According to GGA-PBEsol, tetragonal ordered ZnS0.25Se0.5Te0.25 (I-42m, tetragonal) (-3% axial strain in the [001] direction) has a strain-induced change in total energy of 3.008 meV per atom and a uniaxial tensile stress (negative in compression) of -1.358 GPa.

According to TM, zinc-blende AlAs (F-43m) (-0.75% biaxial strain in the (110) plane) has a strain-induced change in total energy of 1.232 meV per atom and an average in-plane stress (σxx + σyy)/2 (tensile > 0) of -1.161 GPa.